First-principles data

ZrNi2P2 [I4/mmm]; HSE06; DOS within ~0.2 eV of E_F: 0.193 states/eV per atom
Al₄Ge₃InLa₂ [Amm2, #38]; LDA; DOS within ~0.2 eV of E_F: 0.428 states/eV per atom